V4I3Br5 (Cm) by HSE06+D3(BJ) (remark: not the ground state) -> net spin moment 1.00 μB per atom
MnSTe (F-43m) by DFT-PBEsol -> formation energy -0.57 eV/atom
Ti2VSi3 (Amm2), at 4 gigapascals by r²SCAN+D3(BJ)-ATM -> volume 13.4 A^3/atom
ZrMo2N (P4/nmm) by PET-OMAD-S (machine-learned potential) -> incompressibility 247 GPa
Ta2WV (P4/mmm) by optB88-vdW -> formation energy -0.03 eV/atom
ScAg5 (P4/mmm) by SCAN -> DOS within ~0.2 eV of EF 0.389 states/eV per atom
Ag4SnIn (P4/mmm) by AM05 -> formation energy -0.03 eV/atom
InAlO3 (R3m), at 6 GPa by PET-OMat-S (machine-learned potential) -> volume 10.9 A^3/atom
zinc sulfide (ZnS) (P6_3mc), at 10 gigapascals by DFT-r2SCAN -> static k value 7.6; vs experimental value: ZnS (phase not stated) at ambient pressure: static permittivity = 8.3 (300 K)
WMo (C2/m) by MACE-MPA-0 (machine-learned potential) -> formation energy 0.00 eV/atom
Pb3Sn2S3Se2 (R3m), at 2 gigapascals by DFT-PBEsol (remark: without LO-TO splitting) -> top zone-centre optical mode 235 cm-1
Mn4Fe2Si3Ge3 (Imm2) by HSE12 -> DOS within ~0.4 eV of EF 0.273 states/eV per atom, spin polarization near the Fermi level 5.55 %, maximum site-projected spin moment 3.213 μB
CsK2RbAu2P2 (Pm), (001) biaxial strain, ε = -1% by DFT-HSE06 -> lowest zone-centre optic mode frequency (negative when imaginary) 36.19 cm-1
SrMg3Cu2 (P6/mmm) by HSE12 -> calculated electronic band gap 0.00 eV
BaSrCd4In2Ga2 (Amm2) by r²SCAN+rVV10+SOC -> volume 25.6 A^3/atom
CdZn2S3 (Cc) by PET-MAD-S 1.6 (machine-learned potential) -> formation energy -0.95 eV/atom
Sr2PdAuN (P4/mmm) by PET-MAD-S 1.6 (machine-learned potential) -> single-crystal elastic constant C44 24.93 GPa, ν_VRH 0.269, polycrystalline longitudinal sound velocity 3.935 km/s, polycrystalline transverse sound velocity 2.212 km/s, Debye temperature derived from elastic moduli 260.0 K
Ti3Ir2NiAl3 (P-62m) by SevenNet-l3i5 (machine-learned potential) (remark: without LO-TO splitting) -> top zone-centre optical mode 361 cm-1
RuPt (P4/mmm) by vdW-DF3-opt2 (remark: without LO-TO splitting) -> top zone-centre optical mode 209 cm-1
MgAgAs-type LuNiSb, at 2 gigapascals by DFT-PBEsol (remark: without LO-TO splitting) -> top zone-centre optical mode 203 cm-1
CsKHgO2 (I4mm) by SevenNet-l3i5+D3(BJ) (machine-learned potential) -> volume 25.5 A^3/atom
Be3MgSeTe3 (R3m) by DFT-PBEsol -> incompressibility 54 GPa
CsLiZnO2 (P3m1) by MACE-MPA-0 (machine-learned potential) -> GH 32.49 GPa, aggregate Young's modulus Y (VRH) 82.26 GPa, single-crystal elastic constant C11 107.5 GPa, single-crystal elastic constant C12 36.33 GPa, single-crystal elastic constant C13 28.29 GPa, single-crystal elastic constant C33 127.0 GPa
In2Ga2N3Sb (Pm) by DFT-PBEsol -> formation energy 0.02 eV/atom